PBEsol + non-self-consistent spin-orbit coupling on rescaled r²SCAN geometries run on Al₃Zr in I4/mmm, no. 139, free-standing [110] NW (diameter 1.36 nm), Strukturbericht D0₂₃, 48 atoms per translational repeat, stoichiometry Al₃₆Zr₁₂, at 300 K, longitudinal current (remark: not checked against measurements; functionals differ widely on its moments; its moments gain little, and may vanish with more k-points; run without spin, though it may be magnetic) finished: ballistic conductance at E − EF = -0.2 eV = 4.75 G₀, ballistic conductance at E − EF = -0.1 eV = 4.99 G₀, ballistic conductance at E − EF = +0.1 eV = 7.09 G₀, ballistic conductance at E − EF = +0.2 eV = 4.57 G₀
PBEsol + non-self-consistent spin-orbit coupling on rescaled r²SCAN geometries run on Ta2N in P-3m1, free-standing 0.65 nm diameter [0001] nanowire, 12 atoms per repeat, as Ta8N4, 300 K, current along the wire (remark: not checked against measurements; run without spin, though it may be magnetic) finished: ballistic conductance Gb = 1.34 G₀, ballistic conductance per unit area = 0.319 ×10¹⁵ S/m², specific ballistic conductance (G/A) divided by its bulk value = 0.371, electrical conductivity normalized to the bulk value for the same constant relaxation time = 0.0505
r²SCAN run on Cu₂Al₃ in P3̄m1, no. 164, free-standing [21̄1̄0] NW (diameter 1.06 nm), wire stoichiometry Al₁₅Cu₁₀, 25 atoms in the 1D unit cell, temperature 300 K, axial current flow (remark: not checked against measurements; magnetic here, unlike the bulk, perhaps spuriously; not relaxed again in its lowest spin state; another spin state competes) finished: ballistic conductance at E − EF = -0.2 eV = 7.08 G₀, ballistic conductance at E − EF = -0.1 eV = 7.30 G₀, ballistic conductance at E − EF = +0.1 eV = 7.63 G₀, ballistic conductance at E − EF = +0.2 eV = 6.65 G₀